Computed values

| formula | space group | case | observed | functional | remark | result |
|---|---|---|---|---|---|---|
| HfZr2MoC4 | R3m | neutral Hf-on-Zr antisite (site 1 of 2), 32-atom cell | - | PBEsol | - | density of states N(E) averaged over approximately EF ± 0.4 eV 0.259 states/eV per atom |
| laurionite-type SrHOI | - | (010) surface plane, film 10.5 angstroms in thickness | - | r2SCAN+rVV10 | - | IP 5.5 eV |
| TiCo2Sn | P4/mmm, tetragonal | (110) surface plane, film 4.3 angstroms in thickness | - | LDA | - | work function φ 4.5 eV |
| Pd5Ag4Zn | P4/mmm, tetragonal | - | - | HSE12 | - | calculated bandgap 0.0 eV |
| NaAcTe2 | R-3m, rhombohedral | neutral native Ac interstitial, 28-site supercell | - | HSEsol | doubtful | cell spin magnetic moment 3 μ_B |
| CaPt2ZnSi | P4/nmm | neutral Pt vacancy (5-fold site), 30-atom cell | - | HSE12s | - | density of states N(E) averaged over approximately EF ± 0.4 eV 0.408 states/eV per atom |
| SrRuIrSi2 | I-4m2, tetragonal | - | - | r2SCAN | - | volume per atom 18 Å³ per atom |
| AgAuSn8 | P2/c, monoclinic | - | - | PET-OMAD-S (machine-learned potential) | - | largest normal-mode wavenumber at the simulation cell's Brillouin-zone center 146.1 cm^-1 |
| SrAgVTe3 | P21/m | (010) surface, 8.4 Å film | - | optPBE-vdW | - | net spin moment 0.3 Bohr magnetons per atom |
| Pt6AgSn | P4/mmm | Mg substituting for Ag, 1 in 4 | - | r2SCAN | - | energy of substitution -2.7 eV |
| Cd3InAlO6 | R3m, rhombohedral | neutral vacant O site (site 2 of 6), 33-site supercell | - | HSE06 | - | calculated largest eigenvalue gap in the neighborhood of the Fermi level 0.742 eV; calculated energy separation between the highest filled and lowest empty states 0.444 eV |
| LaVOSe2 | C2/m | Sn substituting for V (12-fold site), 1 in 6 | - | PBEsol | - | density of states N(E) averaged over approximately EF ± 0.4 eV 0.519 states/eV per atom; spin polarization around the Fermi energy 85.36 %; cell spin magnetic moment 9.072 μ_B; largest atomic spin magnetic moment 1.910 μ_B |
| Cd2Zn3Se5 | R3m, rhombohedral | (11-20) surface plane, film 8.2 angstroms in thickness | - | Stillinger-Weber (force field) | - | surface energy σ 0.8 J/m^2 |
| CsClF6 | R-3m, rhombohedral | - | - | HSEsol | - | calculated bandgap 4.3 eV |
| ZrSn4Se10 | P-3m1, trigonal | - | - | LDA | - | calculated largest eigenvalue gap in the neighborhood of the Fermi level 0.303 eV; calculated energy separation between the highest filled and lowest empty states 0.303 eV |
| RbBeCl3 | Cmc21, orthorhombic | - | - | r2SCAN | - | CBM effective mass 0.46 mₑ |
| ErPdAsP | P4/nmm, tetragonal | (100) surface plane, film 3.9 angstroms in thickness | - | PBEsol | - | net spin moment 0.6 Bohr magnetons per atom |
| CoNiCu3Al5 | P4mm, tetragonal | - | - | PBEsol | - | density of states N(E) averaged over approximately EF ± 0.2 eV 0.271 states/eV per atom; spin polarization around the Fermi energy -10.80 %; largest atomic spin magnetic moment 0.508 μ_B |
| Mg2ZrTiO6 | R3, rhombohedral | - | - | rigid-ion Morse (force field) | - | bulk modulus B 193 GPa |
| Al | R-3m, rhombohedral | (0001) surface plane, film 14.0 angstroms in thickness | Al (Fm-3m): work function = 4.25 eV (approximate value) | HSE06 | - | work function φ 4.1 eV |
| Si3CGe2 | P3m1, trigonal | substitutional Sn impurity at the Ge site (site 1 of 2), substitution level 1/8 | - | SevenNet-l3i5 (machine-learned potential) | doubtful: it relaxed to a cell whose proportions differ from the given one's by over 8% | energy of substitution 1.0 eV |
| NbWMoS6 | P3m1, trigonal | neutral native S interstitial, 36-atom supercell, referenced to the pure elements | - | SOGGA | doubtful: it includes the strain energy of another functional's geometry | formation enthalpy 1.7 eV |
| ZrAl8B18 | C2/m, monoclinic | two dopants in close proximity | - | MS-B86bl | - | density of states N(E) averaged over approximately EF ± 0.4 eV 0.132 states/eV per atom |
| Ti2Co2Cu | P4/mbm | - | - | PET-OMat-S (machine-learned potential) | - | Voigt–Reuss–Hill shear modulus 52.54 GPa; Young's modulus E in the Hill approximation 141.5 GPa; C11 206.5 GPa; C12 128.1 GPa; C13 122.7 GPa; C33 221.7 GPa |
| Zr3FeCu | C2/m | (100) surface, 11.8 Å film | - | r2SCAN | - | average distance from each atom to its closest neighbor 2.519 Å; slab thickness between the outermost nuclei 10.72 Å; shortest interatomic contact 2.290 Å |
| cubic Laves phase NbCo2 | - | substitutional La impurity at the Nb site, substitution level 1/8 | - | HSE12s | - | density of states N(E) averaged over approximately EF ± 0.4 eV 0.720 states/eV per atom |
| K2NiF4-type Ba2ZrO4 | - | substitutional Ca impurity at the Zr site, substitution level 1/5 | - | r2SCAN | - | a 4.246 Å; unit-cell parameter c 13.39 Å; mean distance between the dopant and its 6 nearest neighbours 2.257 Å; volume change per atom 1.808 % |
| Ba3ZrCr2O9 | P-3m1, trigonal | neutral vacant Cr site, 30-atom supercell, referenced to the pure elements | - | r2SCAN | doubtful | formation enthalpy 8.2 eV |
| PtS2 | R-3m, rhombohedral | nanosheet, 2L | - | HSE06+D3 | - | calculated smallest direct gap 2.420 eV; reciprocal of the direction-averaged inverse hole effective mass 0.973 mₑ |
| Y2RuNi | P4/mmm, tetragonal | substitutional Lu impurity at the Y site, substitution level 1/16 | - | N12 | - | density of states N(E) averaged over approximately EF ± 0.4 eV 0.476 states/eV per atom |
| ScPdGa | - | (001) film, about 8 Å thick, with In for the outermost Ga | - | PBEsol | - | work function φ 4.4 eV |
| InAl2As3 | P3m1, trigonal | neutral vacant Al site (site 4 of 4), 36-site supercell | - | r2SCAN | doubtful: the moment doesn't fit the electron count, so bands are partly filled on this k-mesh | cell spin magnetic moment 0.876 μ_B; largest atomic spin magnetic moment 0.087 μ_B |